DFT results

Calculations on the cleavage of the Ti–O bond by aqueous F⁻ in the Ti(OH)3-OTi(OH)3 cluster model of TiO2 (3 additional explicit H₂O, etchant at 1 mol L⁻¹, path starting with binding of the new group at the metal center) with LC-ωPBE-D3(BJ)/SMD//B3LYP-D4 (remark: this method missed its lab check; the change with temperature is unreliable; the metal has fewer neighbors than in many solids, so may react far more easily than its film; the metal may hold too few waters; ωB97M-V's barriers on metals are below measured ones; forms with a further bridge, which can be much lower, were left out) yield a common logarithm of the transition-state theory (TST) rate per bond per second in 1 molar etchant at 80 °C of 5.8.
Calculations on the antiphase boundary on (0 1 1) with displacement vector 1/2[1 0 0] in fluorite NiSi2 with DFT (PBEsol) (remark: not checked against measurements) yield an E_APB of 0.947 J/m2.
Calculations on an O atom (in C3H6O; bonded to C, and to Si of the surface) of reacted acetone (turned into C4H9O (with CH3 from the slab, on Si)) on a-SiO2 with CH3 bonded to surface Si at 4.1 groups/nm² (adsorbate coverage of 0.69 per nm²) with PBEsol ΔSCF on r2SCAN+rVV10 geometries (remark: not checked against measurements; one small patch, and a learned potential made the glass; other products may be lower) yield a core-level O 1s binding-energy shift (relative to O bonded to C in gaseous acetone) of -0.84 eV.
With PBE0-D3(BJ)//ωB97X-D3(BJ), we obtain for gaseous NH2F (name: fluoroamine) a vertical ionization potential of 11.37 eV.
Calculations on Al-site Ru at the commensurate RuAl(110)/3C-SiC(111) heterointerface, Si-terminated on the SiC side (antisite coverage of 1 per 1.64 nm², lattice matching 13:20 (surface cells), θ = 16.1°, ε(SiC) = 0.8%, -1.3%) with r2SCAN meta-GGA (remark: this method missed its lab check; an idealized interface, with no sites tried inside the SiC; the host has moments that may be an artifact) yield a Rice–Wang ΔW_sep per antisite atom, antisite on the RuAl fracture surface (negative = embrittling) of 0.45 eV and a change in the work of separation per unit area for an antisite atom on the RuAl fracture surface of 0.04 J/m2.
With PBEsol (partly with r2SCAN force constants) + T-matrix and Boltzmann transport, we obtain for Cu on C's site in 3C-SiC [F-43m] (charge +3, Cu relaxed off the site, like an interstitial beside a vacancy, no free-carrier scattering, 1e20 defects/cm³) (remark: the same calculation in r2SCAN missed its lab check on dopants that give free carriers; the defect's scattering is probably a little low; from a small supercell, whose images affect the defect strongly) an avg. phonon-defect relaxation rate 1/τ_def (f = 2 THz) of 1.1 ns⁻¹, an avg. phonon-defect relaxation rate 1/τ_def (f = 3 THz) of 20 ns⁻¹, an avg. phonon-defect relaxation rate 1/τ_def (f = 4 THz) of 220 ns⁻¹, an avg. phonon-defect relaxation rate 1/τ_def (f = 6 THz) of 140 ns⁻¹, an avg. phonon-defect relaxation rate 1/τ_def (f = 8 THz) of 170 ns⁻¹ and an avg. phonon-defect relaxation rate 1/τ_def (f = 12 THz) of 140 ns⁻¹.
With B2GP-PLYP-D3(BJ)//ωB97X-D3(BJ), we obtain for Ta(SiH3)F4 → TaF4 + SiH3 (gas phase) (remark: not checked against measurements) a bond dissociation energy (BDE) at 0 K of 2.39 eV.
Calculations on tetrakis(dimethylamido)hafnium adsorbed on a full inhibitor layer of acetylacetone (enol) (bound by Hacac → C5H7O2* + ½ H2; 2.7 per nm²), less one molecule per cell, on clean (110) surface of tungsten (simulation cell cross-section 1.48 nm²) with transition-state theory on rev-vdW-DF2//r2SCAN+rVV10 (remark: not checked against measurements; with estimated vibrations) yield a log10 k_des (k_des in s⁻¹) for desorption of the intact molecule at 150 °C of 11.8.
Calculations on the NiAl/AlN/NiAl stack in short circuit ((0001)-oriented wurtzite film, Al-terminated (001) electrodes) (8 cation planes thick, CsCl-type NiAl strained to fit the film, abrupt single-domain model, at the interface that the polarization points away from) with r2SCAN+rVV10 (remark: not checked against measurements; the electrode is strained by up to 6.0%) yield an interface distance d from the film's terminal cations to the electrode's first atomic layer of 2.55 Å, a Δz_buckling (first electrode layer) of 0.24 Å, an area-normalized Bader charge of the adjacent half-electrode of 7.21 e/nm², a mean Bader charge on the outermost nitrogen atoms of the film of -2.41 e and a greatest out-of-plane protrusion of the film's N atoms past its interfacial cation layer of 0.74 Å.
With r2SCAN-D4//ωB97X-D3(BJ), we obtain for the gas-phase dissociative ionization e⁻ + InMe2(NH3) → InMe2 + NH3⁺ + 2 e⁻ (remark: not checked against measurements) a thermochemical threshold Eth(0 K) of 10.46 eV.
With ωB97M-V//ωB97X-D3(BJ), we obtain for the silylation channel of the gas-phase RuCl2(CO)3 + SiH4 reaction leading to Ru(SiH3)Cl(CO)3 + HCl (remark: not checked against measurements) a 298 K reaction enthalpy of -35.3 kJ/mol, a reaction Gibbs free energy (T = 100 °C, p = 1 bar) of -37.1 kJ/mol, a reaction Gibbs free energy (T = 200 °C, p = 1 bar) of -37.3 kJ/mol, a reaction Gibbs free energy (T = 300 °C, p = 1 bar) of -37.6 kJ/mol and a reaction Gibbs free energy (T = 400 °C, p = 1 bar) of -37.9 kJ/mol.
With rev-vdW-DF2//r2SCAN+rVV10, we obtain for an inhibitor layer of butanal (bound by butanal → C4H7O* + ½ H2) on clean (0001) surface of cobalt (simulation cell cross-section 1.47 nm²) (remark: r2SCAN+rVV10 missed its lab check on layers' densities and losses) a reaction energy per added molecule from 4.1 to 4.8 per nm² of -0.86 eV, a reaction energy per added molecule from 4.8 to 5.4 per nm² of -0.53 eV, a reaction energy per added molecule from 5.4 to 6.1 per nm² of -0.21 eV and a reaction energy per added molecule from 6.1 to 6.8 per nm² of 1.33 eV.
With r2SCAN+rVV10, we obtain for a surface Ru atom (bonded to 6 Al and 4 Ru, and to 2 C of the adsorbate; 0.2 Å above the adsorbate-free surface's top heavy atom; one of 2 alike) beside intact adsorbed pyridine on bare RuAl(110) (coverage 1.00 per nm²) a d_min(Ru–Al) of 2.57 Å, a longest Ru–Al bond length of 2.73 Å, a minimum bond distance r_min(Ru–Ru) of 2.97 Å, a max. Ru-Ru bond distance of 3.11 Å, a shortest Ru–C bond length to the adsorbate of 2.18 Å and a longest Ru–C bond length to the adsorbate of 2.34 Å.
With transition-state theory on r2SCAN+rVV10, we obtain for tetrakis(dimethylamido)hafnium adsorbed on a full inhibitor layer of acetic acid (bound by AcOH + OH* → C2H3O2* + H2O; 3.8 per nm²), less one molecule per cell, on disordered RuO2 layer on Ru(0001), with 3.8 OH per nm² (a model of ruthenium's native oxide) (surface cell area 1.57 nm², p = 10 Pa) (remark: not checked against measurements; a better pose may have been missed; one patch of a glass that a learned potential made; the reference layer relaxed to a lower form; with estimated vibrations) a log10 θeq of the intact molecule at 250 °C, neglecting reactions of -5.4.
Calculations on one In atom on suspended single-layer 1T-SnS2 with a closest-spaced pair of V_S, one per face (adsorbed state, 46-atom supercell of the sheet) with HSE06+rVV10 on r2SCAN+rVV10 geometries yield an absolute HOMO level on the vacuum scale, atom side of -5.52 eV and a lowest unoccupied level relative to vacuum on the atom side of -4.77 eV.
With DD-RSH-CAM, we obtain for Bi on Zn's site in Zn2SnO4 [P4122] (on the 4c site with 4 O neighbours at a mean 1.99 Å) (remark: not converged with the cell's size; spin-orbit coupling matters here, and is left out; the carriers may be the host's own; a charge may not be stable; the host's gap may be too wide) a (2+/3+) triple donor level above the valence band of 1.30 eV and a (2+/3+) triple donor level below the conduction band of 3.48 eV.
Calculations on H2 adsorbed on amorphous Si3N4 with 4.3 NH2 and 4.3 NH per nm², carrying the product of Ru(chd)(CO)3 → Ru(chd)(CO)2* + CO (surface cell area 1.16 nm², p = 10 Pa) with transition-state theory on r2SCAN+rVV10 (remark: not checked against measurements; one patch of a glass that a learned potential made; the slab has a lower form) yield a log10 θeq of the intact molecule at 250 °C, neglecting reactions of -7.0.
Calculations on oxygen vacancy near the a-Al2O3/a-In3GaZn2O8 interface (6.7 Å into the amorphous In3GaZn2O8 from interface 2, total charge 0, reaction: the O vacancy + H2 → 2 H on its cations) with r2SCAN meta-GGA (remark: one path at one site in one model; an end point may not be fully relaxed; more than one step, with one saddle converged; the path dips below its start; only H's modes are counted; not checked against measurements) yield a zero-point energy of the transition state minus that of the reactant state, with hydrogen of -0.183 eV, a ΔZPE of the forward barrier for D of -0.130 eV, a ZPVE correction to the reverse reaction barrier with H of -0.064 eV, a ΔZPE‡_rev (D) of -0.045 eV, a reaction ZPE change, products minus reactants, with ¹H of -0.119 eV and a ΔZPE of reaction for D of -0.084 eV.
With r2SCAN on HSE06 geometries, we obtain for interstitial C in C [Fd-3m] (charge +1, spin 1/2, about D2 symmetry, nucleus: C with 4 C at 1.41 to 1.58 Å, 1.41 Å from the atom with the most spin, mean of 4 alike) (remark: in a test radical the isotropic part was over 25% off the all-electron value) a ¹³C isotropic hyperfine parameter a_iso of 19.9 MHz and a ¹³C anisotropic hyperfine parameter b (A∥ = a + 2b) of 3.96 MHz.
Calculations on a slab model of the antipolar orthorhombic Pbca HfO2 (211) surface (free-standing, 4 cation layers) (indices in the a, b, c = 10.0, 5.2, 5.0 Å setting, adsorbate-free) with one-shot HSE06 on r2SCAN+rVV10 orbitals and geometries (remark: not checked against measurements; the k-mesh can miss a band edge) yield a χ (bulk CBM, two-surface average) of 2.25 eV.
Calculations on Bi/Li-substituted SrTiO3 in the perovskite structure (1 Sr-site Bi and 1 Sr-site Li per 8 f.u.) (most stable configuration found, fully relaxed, P4mm symmetry, pseudocubic a ≤ b ≤ c) with PBEsol on r2SCAN+rVV10 geometries (remark: not checked against measurements) yield an average strontium Born charge along a of 2.60 e, an average Z*bb(Sr) of 2.60 e, a mean cc component of the Born effective charge tensor of Sr of 2.55 e, an average bismuth Born charge along a of 4.49 e, an average Z*bb(Bi) of 4.49 e and a mean cc component of the Born effective charge tensor of Bi of 3.88 e.
Calculations on an ordered monolayer of the phosphonic acid C10H6F17O3P (R-PO(OH)2 → RPO3H* + ½ H2, R = 1H,1H,2H,2H-perfluorodecyl) on unfunctionalized TiN(100) with BEEF-vdW on rev-vdW-DF2 geometries (remark: this kind of calculation missed its lab check) yield a SAM packing density with the lowest energy per adsorbate (2.8 vs 3.2 vs 3.74) of 3.20 molecules/nm².
With transition-state theory on RPBE//r2SCAN+rVV10, we obtain for the reaction Cl* + H* → HCl(g) (recombinative desorption) with one atom from each of two neighbouring top atoms that aren't dimerised (GeH-Cl and GeH-H) on otherwise H-terminated Ge(001)-2×1 with −3.0% in-plane strain (periodic surface cell, 2.41 nm²) (remark: r2SCAN+rVV10 missed its lab check on barriers; a lower path may exist) a log10 of the rate coefficient for crossing the barrier, in s⁻¹, at 300 °C of -0.2, a log10 of the rate coefficient for crossing the barrier, in s⁻¹, at 400 °C of 1.8 and a log10 of the rate coefficient for crossing the barrier, in s⁻¹, at 500 °C of 3.3.
Calculations on a slab model of the orthorhombic Pca21 ZrO2 (001) surface (free-standing, 6 cation layers) (polar c axis, 1×2 cell, 2 OH⁻ on the P+ face, 2 H⁺ on the P− face and 1 Ge_Zr per 53 Å², Ge in the P− surface cation layer) with one-shot HSE06 on r2SCAN+rVV10 orbitals and geometries (remark: not checked against measurements) yield a solution energy (rutile GeO2 consumed, monoclinic ZrO2 formed) of -0.827 eV per Ge.
With ωB97M-V//ωB97X-D3(BJ), we obtain for the gas-phase dissociative ionization e⁻ + WCp2H2 → WCp2H⁺ + H + 2 e⁻ (remark: not checked against measurements) a thermochemical threshold Eth(0 K) of 8.93 eV.
With r2SCAN on HSE06 geometries, we obtain for Al replacing Si (Al_Si) in zircon-type hafnium(IV) silicate (charge +1, spin 1, about C2 symmetry, nucleus: Si with 4 O at 1.62 to 1.63 Å, 3.27 Å from the atom with the most spin, mean of 2 alike) (remark: a lower, rearranged state exists; the isotropic part lacks core polarization) a ²⁹Si isotropic hyperfine coupling constant of 3.14 MHz and a ²⁹Si dipolar hyperfine coupling T (A∥ = a_iso + 2T) of -0.16 MHz.
Calculations on an isolated neutral Ru–Lu atom pair (ΔE = E_pair − ΣE_atom, lowest electronic state identified) with scalar-relativistic PBE0 (remark: not checked against measurements) yield a potential energy of interaction with the atoms 0.35 Å apart of 10412.9 eV, a potential energy of interaction with the atoms 0.4 Å apart of 7113.8 eV, a potential energy of interaction with the atoms 0.45 Å apart of 4969.7 eV, a potential energy of interaction with the atoms 0.5 Å apart of 3481.3 eV, a potential energy of interaction with the atoms 0.6 Å apart of 1823.3 eV and a potential energy of interaction with the atoms 0.7 Å apart of 1028.3 eV.
With HSE06 hybrid DFT, we obtain for Ti replacing Ga next to the Ga vacancy (Ti_Ga–V_Ga) in monoclinic gallium sesquioxide (charge 0, spin 1, on the Ga site with 4 O at a mean 1.84 Å and the Ga site with 4 O at a mean 1.84 Å, about C2h symmetry, nucleus: O with 4 Ga at 1.88 to 2.10 Å, 2.74 Å from the atom with the most spin, mean of 4 alike) a ¹⁷O principal hyperfine coupling constant (smallest in magnitude) of 0.22 MHz, a ¹⁷O A-tensor eigenvalue of intermediate magnitude of 0.23 MHz, a ¹⁷O HFC principal value Aii (greatest in magnitude) of -6.80 MHz and a core-polarization contribution to the ¹⁷O isotropic hyperfine coupling constant of 1.81 MHz.
With rev-vdW-DF2 on r2SCAN+rVV10 geometries, we obtain for one Pd atom on suspended single-layer 1T-ZrS2 with a closest-spaced pair of V_S, one per face (remark: not checked against measurements; the empty opening is metastable) a barrier to cross the sheet from its landing position of 1.01 eV.
With RPBE//rev-vdW-DF2, we obtain for AlI* dissociation to Al* and I* on Al-terminated Al3Ta(110) (remark: the saddle has no imaginary mode on a rigid slab) a TS energy vs. gas-phase reactant of -1.14 eV.
With ωB97M-V/SMD//B3LYP-D4, we obtain for Si–C scission (cluster: SiF3-CH3, model for: low-k OSG, etchant: aq. OH⁻) (plus 3 explicit H2O, etchant conc. 1 M, proceeding associatively) (remark: this method missed its lab check) a gas-phase electronic energy component of the Gibbs free energy of activation at 25 °C of 172.5 kJ/mol, a continuum solvation term of the activation Gibbs energy ΔG‡ at 25 °C of -28.6 kJ/mol, a ZPE contribution to ΔG‡ at 25 °C of -10.3 kJ/mol, a thermal enthalpy term in the activation free energy at 25 °C of -4.6 kJ/mol and a -TΔS term in the Gibbs free energy barrier at 25 °C of 11.0 kJ/mol.
Calculations on an O vacancy (charge +1; the missing O was bonded to 2 In and 2 Zn; nearest metals In at 1.7 Å, In at 2.1 Å, Zn at 2.4 Å, Zn at 2.7 Å and Zn at 2.9 Å) in amorphous InGaZnO_x (In/Ga/Zn molar ratio 5/1/6) with LAK on r2SCAN geometries (remark: not checked against measurements; a learned potential made the glass; it may ionize in a larger cell; this form is never the stable one in HSE06) yield an In, Ga and H hyperfine-induced ESR width (SD of the full spectrum about its centre) of 342.4 mT, an rms EPR linewidth ΔB_rms (whole pattern, In, Ga and H hyperfine structure, top-contributing nucleus left out) of 67.1 mT and an effective fraction of the ~160-atom cell over which the spin is delocalised (participation ratio) of 0.054.